Computed values

| crystal | space group | case | method | remark | result |
|---|---|---|---|---|---|
| silanol-terminated SiO2 (α-cristobalite, (101) face) with 4.9 single ≡Si–OH sites per nm² | - | N atom (in C3H10N, which has no bond to the surface; bonded to 2 H and 2 C; donating 2 H bonds to O) of reacted HNEtMe (turned into C3H10N (with H from the slab, with no bond to the surface)), coverage 0.61 per nm² | r2SCAN on r2SCAN+rVV10 geometries | other products may be lower | Bader charge on N in the ground state -1.19 e; q_Bader(N) with the core hole (hole charge included) -1.20 e; increase in the adsorbate's Bader electron population with the core hole (an overestimate of the charge transfer) 0.14 |
| β-Si3N4 | P63/m | antisite N on the Si sublattice, charge +1, atom: N with 4 N at 1.51 to 1.54 Å, part of the defect | DFT (r2SCAN) | - | ground-state Bader charge of N 0.21 e |
| AlN(10-10) (clean surface) | - | surface N atom (bonded to 3 Al, and to Si of the adsorbate; 0.2 Å above the adsorbate-free surface's top heavy atom) beside reacted SiMe3Cl (split into C3H9Si (on Al and N) and Cl (on Al)), coverage 1.08 per nm² | r2SCAN on r2SCAN+rVV10 geometries | other products may be lower | Bader charge on N in the ground state -2.38 e; q_Bader(N) with the core hole (hole charge included) -1.77 e |
| wurtzite GaN | P63mc | interstitial Pt, charge 0 | DFT (r2SCAN) | - | atoms-in-molecules (AIM) charge of one nitrogen atom 2.9 Å from the defect's center -1.57 e; atoms-in-molecules (AIM) charge of one gallium atom 3.1 Å from the defect's center 1.61 e; atoms-in-molecules (AIM) charge of one nitrogen atom 3.2 Å from the defect's center -1.58 e; mean Bader charge on 3 N atoms at 3.4 Å from the defect centre -1.60 e; atoms-in-molecules (AIM) charge of one nitrogen atom 3.5 Å from the defect's center -1.60 e; atoms-in-molecules (AIM) charge of one gallium atom 3.7 Å from the defect's center 1.63 e |
| pristine Co(0001) | - | N atom (in N2; bonded to N, and to Co of the surface) of reacted N2O (split into N2 (on Co) and O (on Co)), coverage 1.19 per nm² | r2SCAN on r2SCAN+rVV10 geometries | other products may be lower | Bader charge on N in the ground state -0.52 e; q_Bader(N) with the core hole (hole charge included) -0.85 e; increase in the adsorbate's Bader electron population with the core hole (an overestimate of the charge transfer) 0.98 |
| hydroxylated m-HfO2(-111) with terminal and bridging OH coverages of 2.3 and 2.3 nm⁻² | - | N atom (in C9H24HfN3O3; bonded to 2 C and Hf) of the adsorbed product of the step O-Hf(NEtMe)3* + O3 → O-Hf(NEtMe)2(NMeCHMe-OOOH)* (earlier: Hf(NEtMe)4 binds at O-H and loses NEtMe as HNEtMe), coverage 0.76 per nm² | r2SCAN on r2SCAN+rVV10 geometries | the product may have lower forms | Bader charge on N in the ground state -1.29 e; q_Bader(N) with the core hole (hole charge included) -1.20 e; increase in the adsorbate's Bader electron population with the core hole (an overestimate of the charge transfer) 0.20 |
| (0001) surface of ruthenium with every fcc hollow occupied by one hydrogen atom | - | N atom (in NH3; bonded to 3 H, and to Ru of the surface) of reacted NH2 (turned into NH3 (with H from the slab, on Ru)), coverage 0.99 per nm² | r2SCAN on r2SCAN+rVV10 geometries | other products may be lower | Bader charge on N in the ground state -1.21 e; q_Bader(N) with the core hole (hole charge included) -1.32 e; increase in the adsorbate's Bader electron population with the core hole (an overestimate of the charge transfer) 0.43 |
| hydrogen-passivated Si(100)-2×1 surface with a single H on every dimer atom | - | N atom (in C3H8N; bonded to 2 C, and to Si of the surface) of the adsorbed product of the step Si-H* + Hf(NEtMe)4 → Si-NEtMe* + HfH(NEtMe)3, coverage 0.85 per nm² | r2SCAN on r2SCAN+rVV10 geometries | the product may have lower forms | Bader charge on N in the ground state -1.54 e; q_Bader(N) with the core hole (hole charge included) -1.35 e; increase in the adsorbate's Bader electron population with the core hole (an overestimate of the charge transfer) 0.25 |
| BN | F-43m | C on the B site, charge -1, atom: N with 1 C at 1.48 Å and 3 B at 1.54 Å, 1.5 Å from the defect | DFT (r2SCAN) | - | ground-state Bader charge of N -1.84 e; change in N Bader charge relative to the perfect crystal 0.35 e |
| Si2N2O | Cmc21 | vacancy-vacancy pair (V_O–V_O), charge -2, atom: N with 3 Si at 1.70 to 1.76 Å, 2.7 Å from the defect | DFT (r2SCAN) | the vacancy's electrons may be shared out unevenly | ground-state Bader charge of N -2.35 e; change in N Bader charge relative to the perfect crystal -0.04 e |
| NiAl(110) (clean surface) | - | N atom (bonded to 3 H, and to Al of the surface) of intact adsorbed NH3, coverage 1.08 per nm² | r2SCAN on r2SCAN+rVV10 geometries | - | Bader charge on N in the ground state -1.39 e; q_Bader(N) with the core hole (hole charge included) -1.47 e; increase in the adsorbate's Bader electron population with the core hole (an overestimate of the charge transfer) 0.42 |
| ordered Hf0.5Zr0.5O2 | Pc | N on the O site, polar orthorhombic phase, Hf and Zr in alternate (001) planes, charge +3, on the O site with 2 Zr at 2.04 to 2.16 Å and 1 Hf at 2.13 Å, atom: N with 2 O at 1.45 to 1.46 Å, 1 Zr at 2.18 Å and 2 Hf at 2.19 to 2.78 Å, part of the defect | DFT (r2SCAN) | - | ground-state Bader charge of N -0.25 e |
| amorphous Al2O3 with 7.2 OH per nm² | - | N atom (in C6H19AlN3; bonded to 2 C and Al; accepting an H bond from O) of reacted Al(NMe2)3 (turned into C6H19AlN3 (with H from the slab, on Al and O)), coverage 0.90 per nm² | r2SCAN on r2SCAN+rVV10 geometries | one small patch, and a learned potential made the glass; the surface is metastable, as it has a lower form; other products may be lower | Bader charge on N in the ground state -1.48 e; q_Bader(N) with the core hole (hole charge included) -1.30 e; increase in the adsorbate's Bader electron population with the core hole (an overestimate of the charge transfer) 0.12 |
| Mo(110)-(2×1) with 0.5 ML of O in threefold hollow sites | - | N atom (in C6H18HfN3; bonded to 2 C and Hf; one of 2 alike) of reacted Hf(NMe2)4 (split into C6H18HfN3 (on Mo and O) and C2H6N (on Mo)), coverage 0.89 per nm² | r2SCAN on r2SCAN+rVV10 geometries | other products may be lower | Bader charge on N in the ground state -1.30 e; difference between the highest and lowest initial-state N 1s shifts of like atoms 0.10 eV |